Computed values

hydroxylated monoclinic HfO2(-111) surface (2.3 terminal OH/nm², 2.3 bridging OH/nm²), surface Hf atom (bonded to 7 O, and to Br of the adsorbate; 2.2 Å below the adsorbate-free surface's top heavy atom; one of 2 alike) beside intact adsorbed SiBr4, coverage 0.76 × 10¹⁴ cm⁻² by PBEsol ΔSCF on r2SCAN+rVV10 geometries (remark: its lab check passed, but had no case like this; partly dissociated, with a bond stretched by over 18%; at best metastable, as a reacted form is lower; less sure for a transition metal in a compound) → ΔEB(Hf 4f7/2) relative to the substrate line 0.12 eV